Simulation summary

Rb2WO4 (C2/m)
functional: HSE06 hybrid DFT
calculated E_gap: 6.2 eV

TlCaBiCl6 (P-31c)
functional: HSE06 hybrid DFT
calculated E_gap: 4.4 eV

Rb2BaCeS4 (Imma)
functional: HSE06 hybrid DFT
calculated E_gap: 2.0 eV

K2(HF)4(HF2)F (P21/c)
functional: HSE06 hybrid DFT
calculated E_gap: 9.6 eV